Computed values

interstitial fluorine in amorphous InGaZnO4 (charge -1, as a fluoride ion, with F bonded to In at 2.10 Å, In at 2.23 Å) was studied in r²SCAN (remark: a learned potential made the glass), where its highest harmonic wavenumber of the defect's atoms, with the host held equals 423 cm-1 and its Bader charge of that F equals -0.80 e.